A Si interstitial (Si_i) in 3C-SiC in No. 216 (3C polytype, charge +1, spin 1/2, about Cs symmetry, nucleus: C with 4 Si at 1.85 to 1.90 Å, 4.25 Å from the atom with the most spin, mean of 2 alike) was studied in HSE06 hybrid DFT (remark: this charge is never the stable one; the state is in doubt), where its isotropic ¹³C hyperfine coupling constant equals 32.6 MHz, its b(¹³C) (where A∥ = a + 2b) equals 1.95 MHz, its spin density integrated over the atom's Voronoi cell equals 0.022 electrons, its N_s↑ − N_s↓ in the atom's PAW sphere equals 0.005 electrons and its integrated p spin density inside the atomic PAW sphere equals 0.011 electrons.